Calculated properties

When Cr_Al in rhombohedral LaAlO3 (net spin 2 μB at charge +1 and 3 μB at charge 0) is calculated with r2SCAN (remark: such values missed their lab check), the emission FWHM at 0 K for electron capture in charge state +1 is 0.53 eV.

We ran r2SCAN on Mn substituting for Al at the Σ5 (210)[001] symmetric tilt grain boundary in CsCl-type NiAl (substituting on the most open Al site, one solute atom per 0.73 nm²) (remark: not checked against measurements) and found that its energy change on moving the solute from a substitutional site in bulk NiAl to the segregation site is -0.08 eV.

When an O vacancy with added NH near the interface of amorphous La2O3 on amorphous SiO2 (0.5 Å into the amorphous La2O3 from interface 1) is calculated with r2SCAN (remark: one site in one model; not checked against measurements), the binding energy with respect to a gas-phase NH radical, positive when bound, with charge q = +1 before and after is 4.99 eV, the binding energy with respect to a gas-phase NH radical, positive when bound, with charge q = 0 before and after is 6.18 eV and the binding energy with respect to the gas-phase NH radical (positive when bound) for a Fermi level in the middle of the amorphous La2O3 band gap is 6.18 eV.

We ran r2SCAN on the 13 O atoms (those within 4 Å of the defect) at an O vacancy (charge +2; the missing O was bonded to 2 In and 1 Zn; nearest metals Zn at 2.3 Å, In at 2.5 Å, In at 2.9 Å, Zn at 3.2 Å and In at 3.2 Å) in amorphous InZnO_x (In/Zn = 5/1) (remark: not checked against measurements; a learned potential made the glass; without the cell's charged background, about 0.2 eV higher per unit of positive charge) and found that its average initial-state O 1s core-level binding energy shift relative to the same atoms in the defect-free structure is 0.18 eV.